DFT results

compound  space group  theory  average net Bader charge per Na atom [e]  average net Bader charge per Li atom [e]  average net Bader charge per Np atom [e]  average net Bader charge per Cl atom [e]
Na2LiNpCl8  P2/m  r2SCAN+U  0.89  0.92  2.42  -0.64